First-principles data

Hf₆CN [P312, no. 149] was studied in HSE12 (remark: doubtful: it includes the strain energy of another functional's geometry), where its excess enthalpy over a mechanical mixture of P6322 Hf₃N and P6322 Hf₃C equals -2.424 meV/atom.